ZrO2 (Pca2₁) doped with Te at 12.5% of the cation sublattice, cell and ions relaxed to zero stress, single Zr28Te4O64 SQS cell
functional: r²SCAN+rVV10
average Bader charge of Te: 2.47 e
average Bader charge of Zr: 2.69 e
average Bader charge of O: -1.33 e

Te-doped monoclinic Hf0.5Zr0.5O2 (P21/c) with 3.12% of cation sites substituted, cell and ions relaxed to zero stress, single Zr16Hf15TeO64 SQS cell
functional: r²SCAN+rVV10
average Bader charge of Te: 2.50 e
average Bader charge of Hf: 2.72 e
average Bader charge of Zr: 2.69 e
average Bader charge of O: -1.35 e